- ZnZrF6 [R-3]: r2SCAN volume 14.7 Å³ per atom